First-principles data

We ran PBEsol on HSE06 geometries on Cl on O's site next to Nb on Zr's site in monoclinic ZrO2 [P21/c] (charge +1, spin 1/2, on the O site with 3 Zr at a mean 2.09 Å, about C1 symmetry, nucleus: Zr with 7 O at 2.05 to 2.26 Å, 3.48 Å from the atom with the most spin) (remark: hardly checked against measurements for such a metal; the isotropic part is numerically unsure by about 3 MHz; the isotropic part lacks core polarization) and found that its isotropic ⁹¹Zr HFCC is -7.13 MHz.
When the yttrium–nitrogen complex (Y_Zr–N_O) in HZO (HfZrO4) [Pc] (polar orthorhombic phase, Hf and Zr in alternate (001) planes, charge +3, spin 1/2, on the O site with 1 Hf and 2 Zr at a mean 2.11 Å, about C1 symmetry, nucleus: Zr with 7 O at 2.07 to 2.36 Å, 3.2 Å from the atom with the most spin) is calculated with DD-PBE0 on HSE06 geometries (remark: the isotropic part is numerically unsure by about 3 MHz; the isotropic part lacks core polarization), the isotropic ⁹¹Zr HFCC is -15.6 MHz.